Computed values

Within PET-OMat-S+D3(BJ) (machine-learned potential), Ga4BSb5 (space group I-4m2) is found to have a formation energy of 0.09 eV atom⁻¹. Fr2AgAsCl6 (space group Fm-3m, #225) ((001) in-plane biaxial strain of +2.4%, no out-of-plane cell relaxation) was studied in DFT-PBEsol, where its static dielectric constant κ equals 24.8. Within BEEF-vdW, PtNi2Al3 (space group P4/mmm, #123) is found to have a volume per atom of 13.1 Å³ per atom. K2Pt3Se4 (space group Fmmm, #69) was studied in revTPSS, where its volume per atom equals 26.4 Å³ per atom.